Calculated properties

At the SCAN level, BiSbSTeSe (Cm) shows a hole effective mass (harmonic mean over directions) of 0.851 m_e.

According to LDA, BaSrMgH$_6$ (P3m1) has a hole effective mass (harmonic mean over directions) of 0.851 m_e, a mixing energy relative to Ba$_2$MgH$_6$ and Sr$_2$MgH$_6$ in the P$\bar{3}$m1 structure of 11.97 meV per atom and a median energy of optical transitions of 5.425 eV.

According to r²SCAN+D3(BJ), a 2D sheet of AlOCl (Pca2$_1$) (1 layer thick) (remark: doubtful) has a hole effective mass (harmonic mean over directions) of 1.482 m_e.

At the WC level, Rb$_2$KTcO$_4$ (I$\bar{4}$) (remark: doubtful) shows a hole effective mass (harmonic mean over directions) of 5.309 m_e.